Simulation summary

crystal & space group & case & theory & remark & result \\
\hline
Ta(NMe2)5 adsorbed on hydroxylated monoclinic HfO2(-111), with 2.3 terminal OH and 2.3 bridging OH per nm² & - & coverage 0.76 per nm², reacted: TaC10H31N5 (with H from the surface, on Hf and O) & RPBE-D3//r2SCAN+rVV10 & not checked against measurements; other products may be lower & E$_{ads}$ for reactive adsorption from the gas phase (negative if exothermic) -2.07 eV \\
clean TiN(100) slab & - & N atom (bonded to 2 C and Si, and to Ti of the surface; one of 2 alike) of intact adsorbed SiMe2(NMe2)2, coverage 0.86 × 10¹⁴ cm⁻² & r2SCAN+rVV10 & - & length of the N–C bond 1.48 angstrom; length of the N–Si bond 1.79 angstrom; interatomic distance of the N-Ti bond (adsorbate to substrate) 2.51 angstrom; perpendicular height above the outermost heavy atom of the adsorbate-free substrate 2.4 angstrom \\
lutetium-doped HfO$_{2}$ in the polar Pca2_1 phase, Lu on 6.25% of cation sites with compensating V_O on 1.56% of O sites & - & zero stress, one Hf$_{30}$Lu$_{2}$O$_{63}$ SQS supercell, coherent switching, oxygen moving across the cation planes, Pbcm pathway & r2SCAN+rVV10 & this method missed its lab check; real films switch at far lower fields & intrinsic coercive field from max. dE/dP along the path, forward switching 18.9 MV/cm; intrinsic coercive field from the maximum slope of the switching path, backward 17.8 MV/cm \\
Zr$_{5}$Sn$_{3}$Se & P6$_{3}$/mcm, hexagonal & r2SCAN-optimized geometry & GGA-PBEsol & - & a-axis ρ₀λ figure of merit in the constant-mean-free-path approximation 45.6 ×10⁻¹⁶ Ω m²; ρλ along the c axis at constant λ 21.4 ×10⁻¹⁶ Ω m²; ρλ (constant λ, from direction-averaged σ) 33.1 ×10⁻¹⁶ Ω m² \\
amorphous gallium zinc oxide with an atomic Ga:Zn ratio of 2:1 & - & O atom (bonded to 2 Ga and 1 Zn; 2.75 Å from the defect) at an O vacancy holding one H (charge +1; as H on metal; the missing O was bonded to 3 Ga; nearest metals Ga at 1.9 Å, Ga at 2.4 Å, Ga at 2.6 Å, Ga at 3.0 Å and Zn at 3.3 Å) & HSE06 on r2SCAN geometries & such values missed their lab check; a learned potential made the glass; includes a lasting rearrangement of the glass & ¹⁷O quadrupole coupling C_Q (eQV_zz/h) 4.61 MHz \\
the gas-phase dissociation MoCp2H2⁻ → MoCpH2 + Cp⁻ & - & - & ωB97M-V//ωB97X-D3(BJ) & not checked against measurements; the ion is at best metastable & D(0 K) 2.59 eV \\
amorphous InGaZnO$_{4}$ & - & In atom (neighbours O at 2.04, 2.09, 2.09 and 2.60 Å; nearest metal Ga at 3.20 Å; 1.72 Å from the defect) at an O vacancy (charge +1; the missing O was bonded to 2 In and 1 Ga; nearest metals In at 1.7 Å, Ga at 1.9 Å, In at 2.3 Å, Ga at 3.7 Å and Ga at 3.7 Å) & HSE06 on r2SCAN geometries & a learned potential made the glass; this form is never the stable one in HSE06 & s contribution to the local spin moment in the PAW sphere 0.041 electrons; atomic p spin population (PAW sphere) 0.055 electrons; d-orbital spin population in the atom's PAW sphere 0.013 electrons \\
an isolated pair of neutral Cl and V atoms & - & lowest electronic state found, spin-unrestricted & scalar-relativistic r2SCAN & - & expectation value of the S² operator with the atoms 1.1 Å apart 12; expectation value of the S² operator with the atoms 1.2 Å apart 1.00; expectation value of the S² operator with the atoms 1.3 Å apart 1.00; expectation value of the S² operator with the atoms 1.4 Å apart 1.00; expectation value of the S² operator with the atoms 1.5 Å apart 6.01; expectation value of the S² operator with the atoms 1.6 Å apart 6.02 \\
amorphous indium gallium oxide with an atomic In:Ga ratio of 1:1 & - & O atom (neighbours In at 2.04 Å (which has 6 O), In at 2.14 Å (5 O), In at 2.15 Å (7 O); 3.4 Å from the defect) at an O vacancy (charge 0; the missing O was bonded to 1 In and 2 Ga; nearest metals Ga at 1.4 Å, Ga at 1.6 Å, In at 2.6 Å, In at 3.8 Å and In at 3.9 Å) & HSE06 on r2SCAN geometries & such values missed their lab check; a learned potential made the glass; the sign means little, as η is near 1 & ¹⁷O quadrupole coupling C_Q (eQV_zz/h) 2.76 MHz; quadrupolar asymmetry parameter η$_{Q}$ 0.86 \\
clean (0001) surface of ruthenium & - & (cyclopentadienyl)tris(dimethylamido)hafnium adsorbed on a full inhibitor layer of benzaldehyde (bound by benzaldehyde → C7H5O* + ½ H2; 2.5 per nm²), less one molecule per cell,, 1.57 nm² supercell & r2SCAN+rVV10 & - & nearest-neighbor distance from the molecule's H to inhibitor O 2.21 angstrom; height of the precursor's Hf relative to the undisturbed layer's topmost non-H atom 3.2 angstrom; sum of the Bader net atomic charges over the adsorbed molecule 0.00 e \\
aqueous cleavage of the Ga-O bond of Ga(OH)2(H2O)-OZn(OH)(H2O)2 (a cluster model of an oxide of In, Ga, Zn or Sn, such as IGZO or ITO) by F⁻ & - & extra explicit waters: 3, etchant: 1 M, path: new group binds to the metal first & ωB97M-V/C-PCM//B3LYP-D4 & this method missed its lab check; includes the metal's uptake of water; the metal may hold too few waters; forms with a further bridge, which can be much lower, were left out & Gibbs energy change ΔG for forming the prereaction complex from the separated reactants at 25 °C -3.3 kJ/mol; ΔG of TS1 for Ga-F bond formation at 25 °C with respect to the separate reactants 13.6 kJ/mol; Gibbs energy with respect to the infinitely separated reactants of the intermediate with the bond intact and a new group other than water coordinated to the metal at 25 °C -11.3 kJ/mol; free energy of the second transition state (Ga–O bond breaking) relative to the isolated reactants at 25 °C 5.8 kJ/mol; relative free energy of the product complex (PC) at 25 °C, with the sum of the isolated reactants set to zero 2.8 kJ/mol \\
clean (110) surface of tungsten & - & reaction SiMe3(OMe) → SiMe3* + OMe* (SiMe3(OMe) = methoxytrimethylsilane), 1.13 nm² supercell & r2SCAN+rVV10 & not checked against measurements & reaction energy to the adsorbed products relative to the separated reactants (annealed surface) -2.23 eV \\